According to SevenNet-l3i5 (machine-learned potential), a sheet of SnSe has an average in-plane Young's modulus of the sheet of 22.16 N/m.
According to SevenNet-l3i5 (machine-learned potential), an atomically thin sheet of zirconium diselenide (ZrSe₂) has an average in-plane Young's modulus of the sheet of 50.17 N/m.
At the MACE-MPA-0 (machine-learned potential) level, a sheet of SnO2 shows an average in-plane Young's modulus of the sheet of 109.7 N/m.
According to DFT-PBE, an atomically thin sheet of bismuth telluride (Bi₂Te₃) has an average in-plane Young's modulus of the sheet of 49.83 N/m.
At the rVV10 level, an atomically thin sheet of SnSc₂Se₂Te₂ shows an average in-plane Young's modulus of the sheet of 89.71 N/m.
At the DFT-PBEsol level, an atomically thin sheet of HgGeS₂ shows an average in-plane Young's modulus of the sheet of 9.08 N/m.
At the PW91 level, an atomically thin sheet of germanium selenide (GeSe) shows an average in-plane Young's modulus of the sheet of 33.95 N/m.
At the DFT-PBEsol level, a sheet of GeBrI shows an average in-plane Young's modulus of the sheet of 24.96 N/m.
According to DFT-PBEsol, an atomically thin sheet of ScBiSe₂Te has an average in-plane Young's modulus of the sheet of 64.24 N/m.
According to DFT-PBEsol, an atomically thin sheet of Ga₂TeSe has an average in-plane Young's modulus of the sheet of 63.32 N/m.
At the PET-MAD-S 1.6+D3(BJ) (machine-learned potential) level, an atomically thin sheet of hafnium nitride bromide (HfNBr) shows an average in-plane Young's modulus of the sheet of 132.5 N/m.
At the CHGNet 0.3.0 (machine-learned potential) level, an atomically thin sheet of MoSSe shows an average in-plane Young's modulus of the sheet of 75.51 N/m.
At the DFT-PBEsol level, an atomically thin sheet of GeSnS₄ shows an average in-plane Young's modulus of the sheet of 78.88 N/m.
According to DFT-PBE, an atomically thin sheet of cadmium selenide (CdSe) has an average in-plane Young's modulus of the sheet of 53.61 N/m.
At the PET-OMAD-S (machine-learned potential) level, an atomically thin sheet of TiSeTe shows an average in-plane Young's modulus of the sheet of 44.43 N/m.
According to DFT (LDA), an atomically thin sheet of Al₂TeSe has an average in-plane Young's modulus of the sheet of 68.07 N/m.
According to DFT-PBE, an atomically thin sheet of Sc₄SeS₅ has an average in-plane Young's modulus of the sheet of 37.11 N/m.
At the DFT-PBEsol level, an atomically thin sheet of Pb₂SSe (remark: doubtful) shows an average in-plane Young's modulus of the sheet of 48.81 N/m.
At the DFT-PBEsol level, an atomically thin sheet of MoW₂Se₆ shows an average in-plane Young's modulus of the sheet of 121.0 N/m.
At the DFT-PBEsol level, an atomically thin sheet of Zr₃S₅Se shows an average in-plane Young's modulus of the sheet of 73.37 N/m.
At the DFT-PBEsol level, a sheet of HfSe2 shows an average in-plane Young's modulus of the sheet of 70.04 N/m.
At the DFT-PBEsol level, an atomically thin sheet of Bi₂In₂SeTe₅ shows an average in-plane Young's modulus of the sheet of 48.98 N/m.
According to DFT-r2SCAN, an atomically thin sheet of molybdenum disulfide (MoS₂) has an average in-plane Young's modulus of the sheet of 130.3 N/m.
At the DFT-PBEsol level, an atomically thin sheet of Li₃Ga₂FeS₆ (remark: not the ground state) shows an average in-plane Young's modulus of the sheet of 36.76 N/m and a maximum site-projected spin moment of 3.367 μ_B.